Calculated properties

## Sr3Au4Si2 [#12]
r2SCAN results
N(EF) with SOC: 0.43 per eV per atom

## PtInAl [#62]
r2SCAN results
N(EF) with SOC: 0.35 per eV per atom

## Ba2RhPtGa6 [R-3m]
r2SCAN results
N(EF) with SOC: 0.38 per eV per atom

## LaAu5 [#191]
r2SCAN results
N(EF) with SOC: 0.40 per eV per atom